Calculated properties

gas-phase ion-pair dissociation e⁻ + (SiCl3)2O → SiCl3OSiCl2⁺ (rearranged) + Cl⁻ + e⁻, parent molecule: hexachlorodisiloxane by B2GP-PLYP-D3(BJ)//ωB97X-D3(BJ) (remark: not checked against measurements) → reaction threshold energy from thermochemistry at 0 K 8.39 eV
dissociative electron capture by gaseous WH2F2 to give WH2F + F⁻ by B2GP-PLYP-D3(BJ)//ωB97X-D3(BJ) (remark: not checked against measurements; a ground state's spin is unsure) → reaction threshold energy from thermochemistry at 0 K 2.48 eV
the gas-phase dissociative electron attachment e⁻ + FeH → Fe + H⁻ by PBE0-D3(BJ)//ωB97X-D3(BJ) (remark: not checked against measurements) → reaction threshold energy from thermochemistry at 0 K 1.43 eV
gas-phase dissociative electron attachment e⁻ + Ge(OH)(dmap) → Ge(OH) + dmap⁻, dmap: 1-dimethylamino-2-propoxo by ωB97M-V//ωB97X-D3(BJ) (remark: not checked against measurements) → reaction threshold energy from thermochemistry at 0 K 2.65 eV
electron-attachment-induced fragmentation of vapor-phase CH2FCF3 into CF3CHF⁻ and neutral H, parent molecule: 1,1,1,2-tetrafluoroethane by CCSD(T)//ωB97X-D3(BJ) (remark: not checked against measurements) → reaction threshold energy from thermochemistry at 0 K 2.86 eV
the gas-phase ion-pair formation e⁻ + MgO → Mg⁺ + O⁻ + e⁻ by CCSD(T)//ωB97X-D3(BJ) (remark: not checked against measurements) → reaction threshold energy from thermochemistry at 0 K 8.43 eV
gas-phase dissociative ionization e⁻ + TaCl5(NMe3) → TaCl4(NMe3)⁺ + Cl + 2 e⁻ by ωB97M-V//ωB97X-D3(BJ) (remark: not checked against measurements) → reaction threshold energy from thermochemistry at 0 K 10.05 eV
dissociative electron ionisation of an isolated NbI4 molecule giving neutral NbI3, I⁺ and 2 outgoing electrons by B2GP-PLYP-D3(BJ)//ωB97X-D3(BJ) (remark: not checked against measurements; includes a large, rough spin-orbit shift) → reaction threshold energy from thermochemistry at 0 K 13.40 eV